crystal, symmetry, system, method, remark, result, lab value
monoclinic Ga₃InSe₆, Pc, -, r2SCAN+rVV10, -, atomic volume 26 Å³ per atom, -
rhombohedral C₃Ti₂W₂, R3̄m, -, r2SCAN, -, crystallographic density Dx 10.71 g cm⁻³; ΔE vs. competing phases 15 meV atom⁻¹; energy of cohesion 7.50 eV/atom; density of states at the Fermi level 0.37 per eV per atom, -
orthorhombic Mn₁₃O₂₄P₂, F222, -, r2SCAN+U, -, maximum magnetic moment on an individual atom 4.37 Bohr magnetons; saturation magnetisation μ_0M_s 1.48 T; FM stabilisation energy against the most favourable competing order 4 meV per magnetic atom, -
rhombohedral Ag₄Bi₂Mg, R3̄m, -, r2SCAN+rVV10, -, atomic volume 21 Å³ per atom, -
monoclinic Ru₂SiSr, P2₁/m, -, r2SCAN, -, net spin moment 0.0 Bohr magnetons per atom, -
trigonal Ir₄S₈Zr, P3̄m1, -, r2SCAN+rVV10, -, ΔHf -0.7 eV/atom, -
tetragonal Cr₃Ge, P4/mmm, -, r2SCAN, -, maximum magnetic moment on an individual atom 3.07 Bohr magnetons; saturation magnetisation μ_0M_s 0.62 T; magnitude of the spin polarisation of the Fermi-level density of states 5 %, -
Ti2VAl, P4/mmm, -, r2SCAN, -, atomic volume 16 Å³ per atom, -
cubic CuTi₃, Pm3̄n, -, r2SCAN, the magnetic order is undecided, net spin moment 0.0 Bohr magnetons per atom, -
hexagonal CCr₂Mg, P6₃/mmc, "double counting: fixed, bands: pbesol, kelvin: 600", "PBEsol+DMFT at 600 K with a fixed double counting, paramagnetic", -, energy gap from paramagnetic DMFT 0.0 eV; correlation-induced mass enhancement calculated with DMFT 1.47; DMFT Sommerfeld coefficient Cel/T per formula unit 20.1 mJ/(mol K²); largest screened local moment along one axis from paramagnetic DMFT 0.48 Bohr magnetons; largest single-axis instantaneous local moment from dynamical mean-field theory 2.02 Bohr magnetons, -
zinc-blende GaN, F4̄3m, -, r2SCAN, -, net spin moment 0.0 Bohr magnetons per atom, -
rhombohedral AlInS₄SeZn₂, R3m, -, optB86b-vdW, -, crystallographic density Dx 4.19 g cm⁻³; ΔE vs. competing phases 97 meV atom⁻¹, -
cinnabar-type HgSe, P3₂21, -, r2SCAN+rVV10, -, crystallographic density Dx 8.89 g cm⁻³; energy of cohesion 1.98 eV/atom, "HgSe (F-43m): cohesive energy 80 kcal/mol, or 1.73 eV per atom; HgSe (tiemannite, F-43m): density 8.239 g/cm³ (X-ray)"
monoclinic MgSe₅Si₂, P2₁, -, r2SCAN+rVV10, -, net spin moment 0.0 Bohr magnetons per atom, -
monoclinic LaO₅ScSn, P2₁/c, -, r2SCAN+rVV10, -, atomic volume 13 Å³ per atom, -
monoclinic Bi₂Mn₂Pd, Cm, -, r2SCAN+rVV10, -, atomic volume 23 Å³ per atom, -